the gas-phase reaction SnMe → Sn + Me / a collision-limit estimate on ωB97M-V//PBE0-D3(BJ) (remark: not checked against measurements; spin-orbit coupling is treated only roughly) / log10 of the upper-bound first-order rate constant (s⁻¹) in the high-pressure limit at 200 °C -7.9 / log10 of the upper-bound first-order rate constant (s⁻¹) in the high-pressure limit at 300 °C -3.9 / log10 of the upper-bound first-order rate constant (s⁻¹) in the high-pressure limit at 400 °C -1.1
gas-phase reaction Ge(NEtMe)4 → Ge(NEtMe)3 + NEtMe / a collision-limit estimate on ωB97M-V//PBE0-D3(BJ) (remark: not checked against measurements) / log10 of the upper-bound first-order rate constant (s⁻¹) in the high-pressure limit at 200 °C -12.9 / log10 of the upper-bound first-order rate constant (s⁻¹) in the high-pressure limit at 300 °C -6.9 / log10 of the upper-bound first-order rate constant (s⁻¹) in the high-pressure limit at 400 °C -2.7
gas-phase reaction SeH2 → SeH + H / a collision-limit estimate on ωB97M(2)//PBE0-D3(BJ) (remark: not checked against measurements) / log10 of the upper-bound first-order rate constant (s⁻¹) in the high-pressure limit at 200 °C -20.3 / log10 of the upper-bound first-order rate constant (s⁻¹) in the high-pressure limit at 300 °C -14.0 / log10 of the upper-bound first-order rate constant (s⁻¹) in the high-pressure limit at 400 °C -9.5
the gas-phase reaction NbPhCl4 → NbCl4 + Ph / a collision-limit estimate on PBE0-D3(BJ) (remark: not checked against measurements) / log10 of the upper-bound first-order rate constant (s⁻¹) in the high-pressure limit at 200 °C -2.8 / log10 of the upper-bound first-order rate constant (s⁻¹) in the high-pressure limit at 300 °C 1.1 / log10 of the upper-bound first-order rate constant (s⁻¹) in the high-pressure limit at 400 °C 3.8
gas-phase reaction AlMe2(NEt2) → AlMe(NEt2) + Me / a collision-limit estimate on PBE0-D3(BJ) (remark: not checked against measurements) / log10 of the upper-bound first-order rate constant (s⁻¹) in the high-pressure limit at 200 °C -18.6 / log10 of the upper-bound first-order rate constant (s⁻¹) in the high-pressure limit at 300 °C -12.1 / log10 of the upper-bound first-order rate constant (s⁻¹) in the high-pressure limit at 400 °C -7.6
gas-phase reaction In(MeCp)3 → In(MeCp)2 + MeCp / a collision-limit estimate on PBE0-D3(BJ) (remark: not checked against measurements; a species has a lower, rearranged form) / log10 of the upper-bound first-order rate constant (s⁻¹) in the high-pressure limit at 200 °C -0.1 / log10 of the upper-bound first-order rate constant (s⁻¹) in the high-pressure limit at 300 °C 3.7 / log10 of the upper-bound first-order rate constant (s⁻¹) in the high-pressure limit at 400 °C 6.4
gas-phase reaction Ti(MeCp)Et3 → Ti(MeCp)Et2 + Et / a collision-limit estimate on r²SCAN-D4//PBE0-D3(BJ) (remark: not checked against measurements) / log10 of the upper-bound first-order rate constant (s⁻¹) in the high-pressure limit at 200 °C -3.6 / log10 of the upper-bound first-order rate constant (s⁻¹) in the high-pressure limit at 300 °C 0.4 / log10 of the upper-bound first-order rate constant (s⁻¹) in the high-pressure limit at 400 °C 3.2
the gas-phase reaction Ge(nBu)Cl3 → GeCl3 + nBu / a collision-limit estimate on ωB97M(2)//PBE0-D3(BJ) (remark: not checked against measurements) / log10 of the upper-bound first-order rate constant (s⁻¹) in the high-pressure limit at 200 °C -16.4 / log10 of the upper-bound first-order rate constant (s⁻¹) in the high-pressure limit at 300 °C -10.0 / log10 of the upper-bound first-order rate constant (s⁻¹) in the high-pressure limit at 400 °C -5.5
gas-phase reaction BCl(NH2)2 → B(NH2)2 + Cl / a collision-limit estimate on CCSD(T)//PBE0-D3(BJ) (remark: not checked against measurements) / log10 of the upper-bound first-order rate constant (s⁻¹) in the high-pressure limit at 200 °C -39.4 / log10 of the upper-bound first-order rate constant (s⁻¹) in the high-pressure limit at 300 °C -29.6 / log10 of the upper-bound first-order rate constant (s⁻¹) in the high-pressure limit at 400 °C -22.6
gas-phase reaction SeH(SMe) → SeH + SMe / a collision-limit estimate on ωB97M-V//PBE0-D3(BJ) (remark: not checked against measurements) / log10 of the upper-bound first-order rate constant (s⁻¹) in the high-pressure limit at 200 °C -8.0 / log10 of the upper-bound first-order rate constant (s⁻¹) in the high-pressure limit at 300 °C -3.7 / log10 of the upper-bound first-order rate constant (s⁻¹) in the high-pressure limit at 400 °C -0.7
gas-phase reaction SnCl3(StBu) → SnCl3 + StBu / a collision-limit estimate on CCSD(T)//PBE0-D3(BJ) (remark: not checked against measurements) / log10 of the upper-bound first-order rate constant (s⁻¹) in the high-pressure limit at 200 °C -11.6 / log10 of the upper-bound first-order rate constant (s⁻¹) in the high-pressure limit at 300 °C -6.1 / log10 of the upper-bound first-order rate constant (s⁻¹) in the high-pressure limit at 400 °C -2.3
gas-phase reaction YCp2(vinyl) → YCp2 + vinyl / a collision-limit estimate on PBE0-D3(BJ) (remark: not checked against measurements) / log10 of the upper-bound first-order rate constant (s⁻¹) in the high-pressure limit at 200 °C -17.5 / log10 of the upper-bound first-order rate constant (s⁻¹) in the high-pressure limit at 300 °C -11.1 / log10 of the upper-bound first-order rate constant (s⁻¹) in the high-pressure limit at 400 °C -6.7
gas-phase reaction TiCl3(O2CH) → TiCl3 + O2CH / a collision-limit estimate on ωB97M(2)//PBE0-D3(BJ) (remark: not checked against measurements) / log10 of the upper-bound first-order rate constant (s⁻¹) in the high-pressure limit at 200 °C -24.3 / log10 of the upper-bound first-order rate constant (s⁻¹) in the high-pressure limit at 300 °C -16.8 / log10 of the upper-bound first-order rate constant (s⁻¹) in the high-pressure limit at 400 °C -11.5
the gas-phase reaction SiF3(NH2) → SiF3 + NH2 / a collision-limit estimate on PBE0-D3(BJ) (remark: not checked against measurements) / log10 of the upper-bound first-order rate constant (s⁻¹) in the high-pressure limit at 200 °C -34.9 / log10 of the upper-bound first-order rate constant (s⁻¹) in the high-pressure limit at 300 °C -25.7 / log10 of the upper-bound first-order rate constant (s⁻¹) in the high-pressure limit at 400 °C -19.3
gas-phase reaction HfF4(py) → HfF4 + pyridine, py: pyridine / a collision-limit estimate on ωB97M-V//PBE0-D3(BJ) (remark: not checked against measurements) / log10 of the upper-bound first-order rate constant (s⁻¹) in the high-pressure limit at 200 °C 5.5 / log10 of the upper-bound first-order rate constant (s⁻¹) in the high-pressure limit at 300 °C 7.6 / log10 of the upper-bound first-order rate constant (s⁻¹) in the high-pressure limit at 400 °C 9.1
gas-phase reaction Ru(C4H6)(CO)3 → Ru(C4H6)(CO)2 + CO, C4H6: butadiene / a collision-limit estimate on r²SCAN-D4//PBE0-D3(BJ) (remark: not checked against measurements) / log10 of the upper-bound first-order rate constant (s⁻¹) in the high-pressure limit at 200 °C -1.7 / log10 of the upper-bound first-order rate constant (s⁻¹) in the high-pressure limit at 300 °C 1.8 / log10 of the upper-bound first-order rate constant (s⁻¹) in the high-pressure limit at 400 °C 4.2
gas-phase reaction HfCl2(NMe2)2 → HfCl(NMe2)2 + Cl / a collision-limit estimate on r²SCAN-D4//PBE0-D3(BJ) (remark: not checked against measurements) / log10 of the upper-bound first-order rate constant (s⁻¹) in the high-pressure limit at 200 °C -41.3 / log10 of the upper-bound first-order rate constant (s⁻¹) in the high-pressure limit at 300 °C -31.2 / log10 of the upper-bound first-order rate constant (s⁻¹) in the high-pressure limit at 400 °C -24.1
gas-phase reaction BF3(py) → BF3 + pyridine, py: pyridine / a collision-limit estimate on ωB97M(2)//PBE0-D3(BJ) (remark: not checked against measurements) / log10 of the upper-bound first-order rate constant (s⁻¹) in the high-pressure limit at 200 °C 6.6 / log10 of the upper-bound first-order rate constant (s⁻¹) in the high-pressure limit at 300 °C 8.5 / log10 of the upper-bound first-order rate constant (s⁻¹) in the high-pressure limit at 400 °C 9.8
the gas-phase reaction Mo(OiPr)6 → Mo(OiPr)5 + OiPr / a collision-limit estimate on ωB97M-V//PBE0-D3(BJ) (remark: not checked against measurements) / log10 of the upper-bound first-order rate constant (s⁻¹) in the high-pressure limit at 200 °C -1.3 / log10 of the upper-bound first-order rate constant (s⁻¹) in the high-pressure limit at 300 °C 2.7 / log10 of the upper-bound first-order rate constant (s⁻¹) in the high-pressure limit at 400 °C 5.4
gas-phase reaction InH2(NEt2) → InH(NEt2) + H / a collision-limit estimate on r²SCAN-D4//PBE0-D3(BJ) (remark: not checked against measurements) / log10 of the upper-bound first-order rate constant (s⁻¹) in the high-pressure limit at 200 °C -14.9 / log10 of the upper-bound first-order rate constant (s⁻¹) in the high-pressure limit at 300 °C -9.4 / log10 of the upper-bound first-order rate constant (s⁻¹) in the high-pressure limit at 400 °C -5.5
gas-phase reaction Al(NMe2)3 → Al(NMe2)2 + NMe2 / a collision-limit estimate on ωB97M-V//PBE0-D3(BJ) (remark: not checked against measurements) / log10 of the upper-bound first-order rate constant (s⁻¹) in the high-pressure limit at 200 °C -23.3 / log10 of the upper-bound first-order rate constant (s⁻¹) in the high-pressure limit at 300 °C -15.7 / log10 of the upper-bound first-order rate constant (s⁻¹) in the high-pressure limit at 400 °C -10.3
the gas-phase reaction Ga(NMe2) → Ga + NMe2 / a collision-limit estimate on PBE0-D3(BJ) (remark: not checked against measurements) / log10 of the upper-bound first-order rate constant (s⁻¹) in the high-pressure limit at 200 °C -15.6 / log10 of the upper-bound first-order rate constant (s⁻¹) in the high-pressure limit at 300 °C -10.0 / log10 of the upper-bound first-order rate constant (s⁻¹) in the high-pressure limit at 400 °C -6.0
the gas-phase reaction [In(NEtMe)3]2 → 2 In(NEtMe)3 / a collision-limit estimate on ωB97M-V//PBE0-D3(BJ) (remark: not checked against measurements) / log10 of the upper-bound first-order rate constant (s⁻¹) in the high-pressure limit at 200 °C 0.5 / log10 of the upper-bound first-order rate constant (s⁻¹) in the high-pressure limit at 300 °C 4.3 / log10 of the upper-bound first-order rate constant (s⁻¹) in the high-pressure limit at 400 °C 6.9
gas-phase reaction [Ti(OEt)4]2 → 2 Ti(OEt)4 / a collision-limit estimate on r²SCAN-D4//PBE0-D3(BJ) (remark: not checked against measurements; at the collision or kT/h limit) / log10 of the upper-bound first-order rate constant (s⁻¹) in the high-pressure limit at 400 °C 13.1